Task: estimate the r2SCAN+rVV10 result for Cu(111) with adsorbed COS and no other surface species or termination layer (coverage 1.14 per nm², intact) (remark: at best metastable, as a reacted form is lower in r2SCAN+rVV10).
Answer: shortest bond from adsorbate S to surface Cu 2.48 Å, largest change in S-C bond length on adsorption 0.017 Å and largest change in C-O bond length on adsorption -0.003 Å